Calculated properties

| formula | space group | case | method | remark | result |
|---|---|---|---|---|---|
| Cu(CH3N(CH3)CH2C(CH3)O)(dmap) adsorbed on Al/Cu-terminated θ-CuAl2(101) | - | dmap: 1-dimethylamino-2-propoxide | RPBE//rev-vdW-DF2 | the same calculation in rev-vdW-DF2 missed its lab check; a bond is so stretched that an adsorbate may be little more than its pieces | formation energy with Cu(s), CH₄(g), H₂O(g), NH₃(g) and H₂(g) as reference species 12.11 eV |
| rutile (titania) | - | Ru-on-Ti substitution, total magnetic moment 1 μB for q = -1 and 0 μB for q = -2 | HISS + one-dimensional multiphonon theory with HSE06 coupling | depends on the cell's size; other routes probably dominate; such values missed their lab check badly, and real capture can be far faster | electron-capture cross section of the -1 charge state at 300 K, direct multiphonon process 9.2e-19 cm² |
| NbOI₂-type NbOCl₂ monolayer | - | polar mode amplitude set to zero at the polar-phase cell parameters, biaxial strain -2% | r2SCAN+rVV10 | not checked against measurements; it has no polar well | ΔE relative to the polar phase 0.0 meV per 8-atom cell |
| Mg-doped zinc-blende ZnS (50% of cations replaced) | - | fully relaxed, single Zn₂₄Mg₂₄S₄₈ SQS | DFT-LDA | not checked against measurements | cell parameter a 5.445 Å |
| vacuum-separated ZrO₂ (001) slab containing 6 cation planes and constructed from the non-centrosymmetric orthorhombic structure (space group Pca2_1) | - | Ce-doped in the outermost cation plane of the positive polar face, 1 Zr replaced per 1×2 cell of 53 Å², 2 OH⁻ per cell added to that face and 2 H⁺ to the negative face, polar axis c | r2SCAN+rVV10 | not checked against measurements | mean effective co-ordination number of cerium 4.7; ⟨d_bond⟩ of Ce 2.201 Å; avg. Ce partial charge (Bader) 2.35 e; mean Δ(bond vector) far from dopants 0.01 Å |
| the reaction CH3OH* → CH2OH* + H* on Ru(0001) precovered with 1.9 chd per nm² | - | 1.59 nm² cell, chd: 1,3-cyclohexadiene | RPBE//rev-vdW-DF2 | any barrier to entering the layer is left out | apparent activation energy relative to the gas-phase reactant 1.12 eV |
| monoclinic HfO₂(1̄11) with hydroxyl coverages of 2.3 OH/nm² (terminal) and 2.3 OH/nm² (bridging) | - | reaction O-H* + W(NtBu)2(NMe2)2 → O-W(NtBu)2(NMe2)* + HNMe2 (first ligand exchange), 1.31 nm² surface cell | RPBE//r2SCAN+rVV10 | not checked against measurements | E_ads before reaction (negative = bound) 2.10 eV; reaction energy from separated reactants to separated products 1.34 eV; energy of the separated products relative to the separated reactants, at the best site found 0.04 eV; energy of reaction from isolated reactants to adsorbed products, before any product desorbs 2.12 eV; ΔE_des of the gaseous product -0.78 eV |
| reaction Rh(Me-amd)(CO)2* → Rh(CO)2* + Me-amd* on Rh(111) precovered with 23.5 B per nm² | - | 1.57 nm² cell, Me-amd: N,N'-dimethylacetamidinate | harmonic transition-state theory on optB88-vdW//rev-vdW-DF2 | the same calculation in rev-vdW-DF2 missed its lab check on clean surfaces' barriers; the layer has a lower arrangement that the search missed; the surface itself rearranges; the search may have missed a lower arrangement of the layer; DFT didn't follow the whole path; may be too fast, as any rise to the separated fragments isn't counted | log10 of the fraction of gas-phase collisions with the surface that lead to reaction at 300 °C 0.0 |
| gas-phase dissociative electron attachment e⁻ + InCl(NMe3) → In(NMe3)⁻ (as loosely held pieces) + Cl | - | - | PBE0-D3(BJ)//ωB97X-D3(BJ) | not checked against measurements | thermochemical threshold E_th(0 K) 4.41 eV |
| CoSi | P213 | Cl trapped at a vacancy of Co, Cl next to 5 Si and 2 Co | DFT (r2SCAN) | - | d_min(Cl-Si) 2.15 Å; d_min(Cl-Co) 2.17 Å; distance from Cl to the nearest ideal Co lattice site (vacant) 0.72 Å |
| cubic zirconium mononitride (ZrN) | Fm3̄m, cubic | cadmium impurity atoms dissolved, chemical potentials bounded by the elemental phases or spontaneous vacancy formation, competing compounds not considered | optB86b-vdW on r2SCAN geometries | not checked against measurements | equilibrium interstitial diffusion activation energy Q in the Zr-rich limit, measured from its lowest-energy site 9.06 eV; equilibrium interstitial diffusion activation energy Q in the N-rich limit, measured from its lowest-energy site 11.88 eV |
| baddeleyite (zirconium oxide) | - | La-on-Zr substitution adjacent to a N-on-O substitution, charge +1, spin 1/2, on the O site with 3 Zr at a mean 2.09 Å, about C1 symmetry, nucleus: Zr with 6 O at 2.06 to 2.29 Å and 1 N at 2.31 Å, 2.31 Å from the atom with the most spin | hybrid DFT (HSE06) | - | ⁹¹Zr nuclear quadrupole coupling constant (NQCC) 35.7 MHz; η_Q 0.15; spin-up minus spin-down electron count in the atom's Voronoi cell -0.007 electrons; s-projected spin magnetization within the atom's PAW sphere -0.002 electrons; site-projected net spin of p character (PAW sphere) -0.001 electrons; d-projected spin magnetization within the atom's PAW sphere -0.006 electrons |
| the reaction CH3N(CH)CH2CH2N(CH3)CH3* → CH3N(CH3)CH2CH2NCH3* + CH* on Al-terminated Ni2Al3(10-11) | - | - | r2SCAN+rVV10//rev-vdW-DF2 | the same calculation in rev-vdW-DF2 missed its lab check | reaction barrier measured from the adsorbed reactant 0.73 eV |
| O-site vacancy in amorphous quaternary In–Sn–Zn–O, In:Sn:Zn = 3:1:2 | - | E_F at the CBM, referenced to ½O₂ | hybrid DFT (HSE06) | a learned potential made the glass; not checked against measurements | site-to-site standard deviation of the formation energy in charge state +2 0.53 eV |
| cubic zinc telluride (ZnTe) | F4̄3m, cubic | Mn in an interstitial position | hybrid DFT (HSE06) | - | d_NN(Mn–Zn) at q = +2 2.80 Å |
| amorphous SiO₂ with a free OH surface concentration of 1.4 × 10¹⁴ cm⁻² | - | one impact of a neutral 25 eV Xe atom, at normal incidence, lateral offsets 0.34 Å from O (0.6 Å down from the top) and 1.46 Å from Si (1.2 Å down from the top), surface at 0 K | r2SCAN molecular dynamics | not checked against measurements; a longer run might end differently; one trajectory, not a mean; a learned potential made the glass | relaxed Xe depth below the highest host atom (negative above), for the Xe that stays 0.5 Å; distance from the Xe that stays to the nearest O atom (after relaxing) 3.78 Å; number of the slab's original bonds that stay broken between surviving atoms after relaxing 0.00 |
| InGaZnO₄ (space group R3m) with 6.25% Nb substitution on the In sublattice (7.7×10²⁰ cm⁻³) | - | Ga–Zn layer-segregated crystal, periodically repeated neutral dopant, fixed undoped r2SCAN cell, 3m-symmetric site, no spin–orbit coupling | DFT (r2SCAN) | not checked against measurements; another form is close in energy, and other methods may prefer it; its carriers are neither clearly free nor bound | conduction band velocity renormalization v/v_undoped at the nominal Fermi level for one electron per dopant (corrected for Brillouin-zone folding) 0.95; unfolded CB spectral weight at E_F assuming 1 e⁻ per dopant 92 %; Nb-derived fraction of the conduction band (CB) at the nominal Fermi level for one electron per impurity 5.1 %; pre-doping CB weight on the replaced atom at E_F for 1 e⁻ per dopant 1.8 % |
| bixbyite indium sesquioxide | Ia3̄, cubic | N-on-O substitution adjacent to a Sn-on-In substitution, lowest-energy configuration for each charge state | hybrid DFT (HSE06) | not checked against measurements | hydrostatic strain-induced shift in formation energy for charge state q = 0 at ΔV/V = -1.5% -6 meV; hydrostatic strain-induced shift in formation energy for charge state q = 0 at ΔV/V = +1.5% 5 meV; change in defect formation energy at -2% biaxial strain in the (001) plane, most favorable orientation, charge state 0 -4 meV; change in defect formation energy at +2% biaxial strain in the (001) plane, most favorable orientation, charge state 0 8 meV; ΔE_form (-1% strain, uniaxial stress ∥ [110], q = 0, most stable orientation) -6 meV; ΔE_form (+1% strain, uniaxial stress ∥ [110], q = 0, most stable orientation) -6 meV |
| 4H-carborundum | - | As-on-Si substitution adjacent to a Si monovacancy, hk configuration on the Si sublattice, M = 1 μB (q = -2) and 0 μB (q = -3), metastable geometry in the -2 charge state | DD-r2SCAN | such values missed their lab check | emission FWHM at 0 K for hole capture in charge state -3 0.40 eV |
| amorphous In-Zn oxide (In:Zn = 1:1) | - | O atom (bonded to 2 In and 2 Zn; 2.85 Å from the defect) at an O vacancy holding one H (charge +1; as H on metal; the missing O was bonded to 1 In and 3 Zn; nearest metals Zn at 2.0 Å, In at 2.2 Å, Zn at 2.3 Å, In at 3.0 Å and Zn at 3.1 Å) | DFT (r2SCAN) | such values missed their lab check; a learned potential made the glass; includes a lasting rearrangement of the glass | C_Q(¹⁷O) -1.42 MHz; asymmetry parameter η of the electric field gradient tensor 0.55 |
| reaction Ti(CH3CH(CH3)O)* + H* → Ti* + CH3CH(CH3)OH* on Si/Ti-terminated Ti5Si3(0001) | - | - | optB88-vdW//rev-vdW-DF2 | the same calculation in rev-vdW-DF2 missed its lab check; the program warned about an electronic state; the saddle is only one stage's, and another may be higher; DFT didn't follow the whole path | reaction barrier referenced to the separately adsorbed reactants 2.59 eV |
| (111) face of bare iridium | - | ordered monolayer of the phosphonic acid C2H7O3P (R-PO(OH)2 → RPO3H* + ½ H2, R = ethyl), coverage 3.93 molecules nm⁻², 1 per surface cell | r2SCAN+rVV10 on rev-vdW-DF2 geometries | this kind of calculation missed its lab check; such changes were mostly too negative | WF shift vs. uncoated substrate -2.02 eV |
| the reaction HfNBr2* + H* → HfNBr* + HBr* on Hf/N-terminated HfN(100) | - | - | harmonic transition-state theory on rev-vdW-DF2 | this method missed its lab check on barriers; freeing the products takes more than this barrier; a much lower path may exist; the path's real top is probably higher; only an estimate, as no saddle converged; a reactant or product has no intact minimum | log10 of the forward rate constant in s⁻¹ at 200 °C, per site at unit coverages -18.9; log10 of the forward rate constant in s⁻¹ at 300 °C, per site at unit coverages -13.1; log10 of the forward rate constant in s⁻¹ at 400 °C, per site at unit coverages -9.1 |
| gaseous TaF4(NiPr2) | - | name: (diisopropylamido)tetrafluorotantalum | binary-encounter-Bethe (BEB) theory on G0W0 levels//ωB97X-D3(BJ) | not checked against measurements | σ_ion (total, electron impact, 10 eV) 0.0183 Å²; σ_ion (total, electron impact, 12 eV) 0.233 Å²; σ_ion (total, electron impact, 15 eV) 1.55 Å²; σ_ion (total, electron impact, 20 eV) 6.91 Å²; σ_ion (total, electron impact, 30 eV) 15.7 Å²; σ_ion (total, electron impact, 50 eV) 23.9 Å² |
| clean MgO(100) | - | N atom (bonded to 2 C and Zr, and to Mg of the surface; N-C 1.46 Å, N-Zr 2.17 Å, N-surface Mg 2.29 Å; one of 2 alike) of intact adsorbed Zr(NMe2)4, adsorbate coverage of 0.71 per nm² | HSE06 ΔSCF on r2SCAN+rVV10 geometries | its lab check passed, but had no case like this | N 1s binding energy (referenced to the vacuum level of the adsorbate-free surface, calibrated to one measured line) 402.36 eV |
| amorphous In-Ga-Zn oxide (In:Ga:Zn = 4:1:1) | - | O atom (bonded to 2 In and 1 Ga; 3.20 Å from the defect) at an O vacancy (charge 0; the missing O was bonded to 3 In; nearest metals In at 1.7 Å, In at 2.1 Å, In at 2.5 Å, In at 3.1 Å and In at 3.1 Å) | DFT (r2SCAN) | such values missed their lab check; a learned potential made the glass; it may ionize in a larger cell | C_Q(¹⁷O) 4.68 MHz; asymmetry parameter η of the electric field gradient tensor 0.74 |
| amorphous In-Ga-O with In:Ga = 1:2 | - | O atom (neighbours Ga at 1.79 Å (which has 4 O), Ga at 1.83 Å (4 O), In at 2.08 Å (5 O)), quenched sample no. 7, free of defects, convolved with a 1 eV broadening function, energies calibrated on the observed peak of ZnO | LAK with a full core hole on r2SCAN geometries | not checked against measurements; a learned potential made the glass | cross section at the 1st of 3 maxima in the O K-edge NEXAFS spectrum 1.14 Mb; peak absorption cross section at the oxygen K edge (2nd peak out of 3) 0.87 Mb; oxygen K-edge X-ray absorption cross section at peak 3 of 3 0.41 Mb |
| amorphous In-Ga-O with In:Ga = 3:1 | - | In atom (bonded to 6 O; 3.51 Å from the defect) at an O vacancy (charge +2; the missing O was bonded to 3 In and 1 Ga; nearest metals In at 2.1 Å, Ga at 2.4 Å, In at 2.5 Å, In at 2.7 Å and Ga at 3.3 Å) | LAK on r2SCAN geometries | such values missed their lab check, which had only other elements; a learned potential made the glass | quadrupole coupling constant C_Q of ¹¹⁵In -230 MHz |
| sapphire (aluminium oxide) | - | Ga-on-Al substitution adjacent to a Ge-on-Al substitution, charge 0, spin 1/2, about C3 symmetry, nucleus: O with 3 Al at 1.83 to 1.96 Å and 1 Ge at 1.97 Å, 1.97 Å from the atom with the most spin, mean of 3 alike | DD-PBE0 on HSE06 geometries | this charge is never the stable one | isotropic part of the ¹⁷O hyperfine tensor -138 MHz; electron–nuclear dipolar coupling constant T for ¹⁷O (A∥ = A_iso + 2T) -20.4 MHz; electric quadrupole interaction constant eQV_zz/h of O-17 2.57 MHz; spin-up minus spin-down electron count in the atom's Voronoi cell 0.120 electrons |
| the aqueous oxidation of the In-As bond of In(OH)2(H2O)-AsH2 (a cluster model of InAs) by Br2 | - | 3 further explicit waters, etchant at 1 mol/L, multistep oxidation | ωB97M-V/C-PCM//B3LYP-D4 | this method missed its lab check; no saddle was found, so a constrained structure stands in for it; includes the metal's uptake of water; the metal may hold too few waters | ΔG_rel of the first saddle point vs. separated reactants, new As-Br bond with Br-Br breaking, 25 °C -11.2 kJ/mol |
| CF2 adsorbed on GaAs(100)-(2×2), ending in As-S pairs | - | coverage 0.78 per nm², intact | rev-vdW-DF2//r2SCAN+rVV10 | not checked against measurements; at best metastable, as a reacted form is lower in r2SCAN+rVV10; a bond of the surface opens | adsorption energy (negative if bound) -1.49 eV |
| amorphous In-Ga-Zn-O (In:Ga:Zn = 2:3:1) | - | Ga atom (with a share of the trapped electrons; neighbours O at 1.91, 1.92 and 1.93 Å; nearest metal Ga at 2.47 Å; 2.02 Å from the defect) at an O vacancy (charge 0; the missing O was bonded to 2 Ga and 1 Zn; nearest metals Ga at 0.9 Å, Ga at 2.0 Å, Zn at 2.2 Å, Zn at 2.9 Å and Ga at 3.2 Å) | r2SCAN ΔSCF | not checked against measurements; a learned potential made the glass; includes a lasting rearrangement of the glass | core-electron binding energy shift ΔCEBE of Ga 2p from the Ga mean in the defect-free film -0.20 eV |